Relaxed structures from a DFT study of NF3 adsorbed on aminated monoclinic HfO2(001), with 3.8 bridging NH2 and 3.8 bridging OH per nm²

They can include metastable forms and reference structures, such as a clean host or a free molecule. Learned potentials proposed many of the starting structures, and made any amorphous part.

A slab (F3H24Hf32N9O64), relaxed in r2SCAN+rVV10 with the first 40 atoms held:
132
Lattice="10.179 0 0 0 10.3684 0 0 0 29" pbc="T T F"
H 4.284 1.05 5.001
H 9.373 1.047 5
H 4.287 6.232 5
H 9.374 6.232 5.001
H 3.098 2.048 5.49
H 8.188 2.046 5.488
H 3.101 7.231 5.486
H 8.187 7.23 5.488
N 3.767 1.36 5.815
N 8.857 1.359 5.814
N 3.769 6.543 5.813
N 8.856 6.543 5.814
O 4.429 3.962 6.258
O 9.518 3.962 6.258
O 4.428 9.146 6.258
O 9.518 9.146 6.258
H 0.518 0.019 6.366
H 5.608 0.019 6.365
H 0.519 5.203 6.365
H 5.607 5.203 6.369
O 1.145 0.739 6.639
O 6.234 0.739 6.64
O 1.146 5.925 6.638
O 6.234 5.923 6.642
Hf 2.993 4.974 7.156
Hf 8.082 4.974 7.157
Hf 2.992 10.159 7.157
Hf 8.082 10.158 7.157
Hf 5.071 2.413 7.383
Hf 10.161 2.412 7.382
Hf 5.071 7.597 7.383
Hf 10.16 7.596 7.383
O 1.775 3.385 7.637
O 6.864 3.384 7.637
O 1.775 8.568 7.637
O 6.864 8.569 7.637
O 3.574 1.24 8.471
O 8.664 1.239 8.471
O 3.574 6.424 8.47
O 8.663 6.423 8.471
O 4.039 3.898 8.774
O 9.128 3.897 8.775
O 4.038 9.082 8.775
O 9.128 9.081 8.774
O 0.783 1.69 9.328
O 5.872 1.69 9.328
O 0.781 6.874 9.328
O 5.872 6.874 9.328
Hf 2.464 2.776 9.657
Hf 7.553 2.776 9.657
Hf 2.464 7.96 9.656
Hf 7.553 7.96 9.657
Hf 4.697 0.223 10.11
Hf 9.787 0.223 10.11
Hf 4.699 5.407 10.111
Hf 9.787 5.407 10.111
O 1.321 4.302 10.367
O 6.41 4.299 10.372
O 1.319 9.482 10.37
O 6.409 9.483 10.37
O 3.128 1.333 11.046
O 8.217 1.333 11.047
O 3.128 6.517 11.047
O 8.217 6.518 11.048
O 3.626 3.84 11.33
O 8.714 3.841 11.334
O 3.623 9.024 11.332
O 8.714 9.023 11.331
O 0.338 0.867 12.015
O 5.431 0.871 12.013
O 0.339 6.052 12.017
O 5.43 6.054 12.016
Hf 2.056 4.948 12.268
Hf 7.148 4.951 12.272
Hf 2.056 10.133 12.269
Hf 7.146 10.134 12.269
Hf 4.291 2.403 12.72
Hf 9.377 2.402 12.721
Hf 4.284 7.585 12.721
Hf 9.377 7.587 12.723
O 0.9 3.456 13.022
O 5.985 3.469 13.037
O 0.892 8.651 13.038
O 5.978 8.654 13.035
O 2.714 1.276 13.609
O 7.797 1.279 13.612
O 2.706 6.461 13.612
O 7.801 6.463 13.614
O 3.19 3.939 13.899
O 8.281 3.944 13.909
O 3.186 9.123 13.904
O 8.276 9.125 13.899
O 10.055 1.815 14.749
O 4.965 1.817 14.754
O 4.956 7.003 14.752
O 10.047 7.01 14.764
Hf 1.683 2.752 14.978
Hf 6.77 2.761 14.99
Hf 1.677 7.945 14.991
Hf 6.763 7.943 14.983
Hf 3.755 0.212 15.226
Hf 8.84 0.215 15.224
Hf 3.751 5.395 15.226
Hf 8.84 5.405 15.239
O 0.53 4.442 15.656
O 5.612 4.452 15.694
O 0.525 9.642 15.692
O 5.614 9.637 15.697
H 1.145 5.157 15.967
H 6.233 5.174 15.984
H 1.147 10.361 15.982
H 6.237 10.353 15.993
O 2.318 1.221 16.137
O 7.409 1.228 16.141
O 2.314 6.406 16.138
O 7.384 6.407 16.135
N 8.072 9.004 16.547
N 2.978 3.821 16.557
N 8.075 3.828 16.568
N 2.982 9.008 16.562
H 8.741 8.303 16.841
H 3.64 3.127 16.884
H 8.736 3.132 16.891
H 3.644 8.316 16.895
H 2.452 4.124 17.369
H 7.551 4.132 17.381
H 2.468 9.334 17.372
H 7.565 9.289 17.378
F 9.945 6.079 17.957
N 0.482 7.253 18.236
F 1.505 6.777 19.006
F 9.845 7.843 19.185

A slab (F3H24Hf32N9O64), relaxed in r2SCAN+rVV10 with the first 40 atoms held:
132
Lattice="10.179 0 0 0 10.3684 0 0 0 29" pbc="T T F"
H 4.284 1.05 5.001
H 9.373 1.047 5
H 4.287 6.232 5
H 9.374 6.232 5.001
H 3.098 2.048 5.49
H 8.188 2.046 5.488
H 3.101 7.231 5.486
H 8.187 7.23 5.488
N 3.767 1.36 5.815
N 8.857 1.359 5.814
N 3.769 6.543 5.813
N 8.856 6.543 5.814
O 4.429 3.962 6.258
O 9.518 3.962 6.258
O 4.428 9.146 6.258
O 9.518 9.146 6.258
H 0.518 0.019 6.366
H 5.608 0.019 6.365
H 0.519 5.203 6.365
H 5.607 5.203 6.369
O 1.145 0.739 6.639
O 6.234 0.739 6.64
O 1.146 5.925 6.638
O 6.234 5.923 6.642
Hf 2.993 4.974 7.156
Hf 8.082 4.974 7.157
Hf 2.992 10.159 7.157
Hf 8.082 10.158 7.157
Hf 5.071 2.413 7.383
Hf 10.161 2.412 7.382
Hf 5.071 7.597 7.383
Hf 10.16 7.596 7.383
O 1.775 3.385 7.637
O 6.864 3.384 7.637
O 1.775 8.568 7.637
O 6.864 8.569 7.637
O 3.574 1.24 8.471
O 8.664 1.239 8.471
O 3.574 6.424 8.47
O 8.663 6.423 8.471
O 4.039 3.896 8.773
O 9.126 3.896 8.775
O 4.041 9.082 8.773
O 9.128 9.083 8.773
O 0.779 1.696 9.331
O 5.873 1.688 9.328
O 0.78 6.878 9.33
O 5.872 6.873 9.327
Hf 2.466 2.773 9.656
Hf 7.553 2.775 9.658
Hf 2.463 7.963 9.655
Hf 7.553 7.962 9.657
Hf 4.701 0.221 10.113
Hf 9.788 0.224 10.111
Hf 4.698 5.406 10.107
Hf 9.786 5.406 10.108
O 1.321 4.298 10.364
O 6.408 4.294 10.373
O 1.329 9.502 10.353
O 6.411 9.484 10.374
O 3.128 6.516 11.041
O 8.216 6.518 11.046
O 3.13 1.332 11.052
O 8.214 1.335 11.056
O 3.624 3.836 11.332
O 8.711 3.837 11.335
O 3.626 9.025 11.324
O 8.717 9.027 11.324
O 0.333 0.864 12.026
O 5.434 0.871 12.022
O 0.332 6.036 12.008
O 5.432 6.053 12.006
Hf 2.053 4.946 12.261
Hf 7.144 4.947 12.271
Hf 2.055 10.132 12.267
Hf 7.159 10.139 12.276
Hf 4.283 2.396 12.727
Hf 9.369 2.405 12.729
Hf 4.289 7.584 12.706
Hf 9.38 7.588 12.71
O 0.889 3.462 13.037
O 5.973 3.471 13.048
O 0.929 8.601 12.969
O 5.988 8.649 13.026
O 2.7 1.275 13.623
O 7.805 1.282 13.638
O 2.723 6.453 13.598
O 7.788 6.471 13.607
O 3.181 3.936 13.899
O 8.271 3.952 13.91
O 3.202 9.126 13.897
O 8.286 9.142 13.895
O 4.975 6.989 14.724
O 10.071 6.979 14.707
O 4.942 1.821 14.767
O 10.029 1.832 14.775
Hf 1.673 2.764 14.98
Hf 6.756 2.76 14.998
Hf 1.692 7.914 14.951
Hf 6.755 7.956 14.964
Hf 3.735 0.208 15.243
Hf 3.761 5.388 15.22
Hf 8.824 5.437 15.225
Hf 8.839 0.232 15.274
O 0.539 9.613 15.521
O 0.506 4.445 15.703
O 5.622 4.458 15.722
O 5.598 9.612 15.708
H 1.141 10.312 15.881
H 1.134 5.158 15.993
H 6.237 5.181 16.014
O 7.34 1.22 16.15
O 2.329 6.391 16.125
O 7.398 6.459 16.135
H 6.219 10.308 16.056
O 2.269 1.216 16.151
F 8.037 8.995 16.369
N 2.979 3.809 16.549
N 8.077 3.841 16.556
N 2.952 8.996 16.551
H 8.857 3.251 16.819
H 3.645 3.119 16.875
H 3.618 8.31 16.887
H 2.478 4.139 17.366
H 7.599 4.114 17.407
H 2.405 9.28 17.357
N 9.633 0.809 17.616
H 0.401 1.208 17.629
H 8.896 1.5 17.758
F 0.273 9.3 18.393
N 9.464 10.254 18.638
F 10.022 0.52 19.809

A slab (H24Hf32N8O64), relaxed in r2SCAN+rVV10 with the first 40 atoms held:
128
Lattice="10.179 0 0 0 10.3684 0 0 0 29" pbc="T T F"
H 4.284 1.05 5.001
H 9.373 1.047 5
H 4.287 6.232 5
H 9.374 6.232 5.001
H 3.098 2.048 5.49
H 8.188 2.046 5.488
H 3.101 7.231 5.486
H 8.187 7.23 5.488
N 3.767 1.36 5.815
N 8.857 1.359 5.814
N 3.769 6.543 5.813
N 8.856 6.543 5.814
O 4.429 3.962 6.258
O 9.518 3.962 6.258
O 4.428 9.146 6.258
O 9.518 9.146 6.258
H 0.518 0.019 6.366
H 5.608 0.019 6.365
H 0.519 5.203 6.365
H 5.607 5.203 6.369
O 1.145 0.739 6.639
O 6.234 0.739 6.64
O 1.146 5.925 6.638
O 6.234 5.923 6.642
Hf 2.993 4.974 7.156
Hf 8.082 4.974 7.157
Hf 2.992 10.159 7.157
Hf 8.082 10.158 7.157
Hf 5.071 2.413 7.383
Hf 10.161 2.412 7.382
Hf 5.071 7.597 7.383
Hf 10.16 7.596 7.383
O 1.775 3.385 7.637
O 6.864 3.384 7.637
O 1.775 8.568 7.637
O 6.864 8.569 7.637
O 3.574 1.24 8.471
O 8.664 1.239 8.471
O 3.574 6.424 8.47
O 8.663 6.423 8.471
O 4.038 3.896 8.772
O 9.129 3.896 8.772
O 4.039 9.082 8.774
O 9.127 9.083 8.778
O 0.779 1.69 9.334
O 5.873 1.688 9.327
O 0.782 6.876 9.329
O 5.871 6.876 9.325
Hf 2.465 2.775 9.655
Hf 7.554 2.775 9.655
Hf 2.465 7.962 9.66
Hf 7.551 7.962 9.656
Hf 4.697 0.222 10.11
Hf 9.788 0.221 10.118
Hf 4.698 5.406 10.106
Hf 9.79 5.405 10.104
O 1.32 4.298 10.366
O 6.411 4.298 10.361
O 1.321 9.488 10.37
O 6.411 9.487 10.373
O 3.127 1.332 11.045
O 3.127 6.515 11.046
O 8.22 6.516 11.038
O 8.214 1.335 11.059
O 3.622 3.838 11.328
O 8.717 3.835 11.325
O 3.627 9.024 11.331
O 8.71 9.022 11.337
O 0.328 0.857 12.037
O 5.435 0.877 12.014
O 0.334 6.042 12.015
O 5.438 6.058 11.995
Hf 2.049 4.938 12.27
Hf 7.158 4.966 12.257
Hf 2.06 10.129 12.278
Hf 7.146 10.14 12.272
Hf 4.271 2.394 12.717
Hf 9.371 2.408 12.727
Hf 4.292 7.574 12.717
Hf 9.378 7.58 12.72
O 0.895 3.441 13.03
O 5.969 3.49 13.034
O 0.902 8.635 13.024
O 5.993 8.651 13.028
O 2.722 1.265 13.608
O 7.791 1.283 13.649
O 2.703 6.451 13.605
O 7.814 6.458 13.597
O 3.182 3.929 13.898
O 8.271 3.953 13.884
O 3.199 9.107 13.899
O 8.294 9.133 13.91
O 4.967 1.835 14.743
O 4.965 6.963 14.712
O 10.024 1.827 14.798
O 10.058 7.01 14.761
Hf 6.734 2.812 14.931
Hf 1.696 2.726 14.997
Hf 1.696 7.929 14.979
Hf 6.701 8.032 15.021
Hf 3.836 0.148 15.242
Hf 8.88 0.179 15.217
Hf 3.749 5.388 15.219
Hf 8.817 5.436 15.222
O 0.55 9.659 15.632
O 0.51 4.442 15.673
O 5.628 4.471 15.699
O 5.608 9.604 15.677
H 1.189 0.013 15.919
H 1.13 5.153 15.974
H 6.244 5.206 15.983
H 6.585 0.467 16.134
O 2.336 1.191 16.122
O 2.329 6.401 16.137
O 7.392 6.448 16.14
O 7.292 1.188 16.188
N 8.069 3.78 16.504
N 2.983 3.804 16.554
N 2.962 8.994 16.573
N 8.121 9.055 16.597
H 8.808 3.139 16.774
H 3.639 3.106 16.884
H 3.595 8.296 16.945
H 8.766 8.341 16.912
H 7.565 4.015 17.351
H 2.463 4.119 17.365
H 2.422 9.348 17.354
H 7.568 9.33 17.4
